Computed values

Crystal; System; Functional; Remark; Result
atomic C adsorbate on the Al3Ta(110) surface with Al termination; -; rev-vdW-DF2; this method missed its lab check; formation energy with CH4(g) and H2(g) as reference states 2.57 eV
atomic H on the ferromagnetic Co(0001) surface; 2.1 H atoms/nm², most stable site; rev-vdW-DF2; -; "max. host atom displacement 0.02 angstrom; elastic energy of the host crystal 0.01 eV"
the 180° domain wall on (010) in polar orthorhombic (Pca21) Hf0.5Zr0.5O2; with the tetragonal pattern reversed and the polar layers shifted by half a cell, cations ordered in planes that alternate along c, at -1% biaxial strain across the polar axis; r2SCAN+rVV10; not checked against measurements; "calculated E_gap (of a single domain, on the supercell's k-mesh) 4.53 eV; calculated E_gap (with the walls, on the supercell's k-mesh) 4.20 eV; VBM energy measured from the VBM of a single domain 0.20 eV; CBM shift with respect to the single domain -0.13 eV"
HF/α-MoO3(010) adsorption system (7.0 molecules nm⁻², initially clean surface); surface unit cell of 1.29 nm²; r2SCAN+rVV10; "a rebuilt layer, which a real surface needn't reach; the slab may be too thin"; "mean Bader charge of added F bonded to 1 Mo -0.60 e; mean F-Mo bond length for added F bonded to 1 Mo 1.858 angstrom"